Simulation summary

Q: What does RPBE//rev-vdW-DF2 give for HCOOH* → CHOH* + O* on Mo(321) precovered with 7.2 Cl/nm² (lateral cell area: 1.11 nm²) (remark: the layer rearranges into a higher form than its reference, and a lower one may exist; any barrier to entering the layer is left out)?
A: The energy of the transition state relative to the gas-phase reactant is 0.76 eV.

Q: What does optB88-vdW//rev-vdW-DF2 give for the reaction Ru(C2H5)Cp(CO)2* → Ru(C2H5)(CO)2* + (Cp)* on Ru(10-15) precovered with 8.9 CO per nm² (1.69 nm² cell) (remark: the same calculation in rev-vdW-DF2 missed its lab check on clean surfaces' barriers; the barrier may be far too high, as the path may not begin at the reactant's lowest pose; any barrier to entering the layer is left out; DFT didn't follow the whole path)?
A: The energy of the transition state relative to the gas-phase reactant is -0.69 eV.

Task: estimate the RPBE//rev-vdW-DF2 result for the reaction Ir(EtCp)(CO)2* → Ir(EtCp)(CO)* + CO* on Ir(111) precovered with 7.4 O per nm² (lateral cell area: 1.61 nm²) (remark: the saddle has no imaginary mode on a rigid slab).
Answer: energy of the transition state relative to the gas-phase reactant 1.06 eV

Q: What does rev-vdW-DF2 give for O2* dissociation to 2 O* on PF3/Rh(111) at a coverage of 3.0 PF3/nm² (lateral cell area: 1.01 nm²) (remark: this method missed its lab check on clean surfaces' barriers; any barrier to entering the layer is left out)?
A: The energy of the transition state relative to the gas-phase reactant is -1.60 eV.